Calculated properties

Q: What does PBEsol give for TiSiO4 (space group P6_3mc)?
A: The formation energy per atom is -2.96 eV atom⁻¹.

Task: estimate the GAM result for In2AgAu6 (space group P4_2/mnm) (remark: doubtful: it includes the strain energy of another functional's geometry).
Answer: formation energy per atom -0.05 eV atom⁻¹